Q: What does one-shot HSE06 on r2SCAN+rVV10 orbitals and geometries give for a free-standing (001) film of 6 cation layers cut from polar orthorhombic (Pca21) Hf0.5Zr0.5O2 (polar axis c, Hf and Zr in alternate planes, 1×2 cell, with 2 × (OH⁻ added on the positive face and H⁺ added on the negative face), doped with 1 Mg for Hf and 1 O vacancy per 53 Å² cell, dopants in the middle layers) (remark: not checked against measurements; the doped film is only metastable; includes a rearrangement of a face)?
A: The E_sol, Mg from rock-salt MgO, monoclinic HfO2 given off is 0.694 eV per Mg.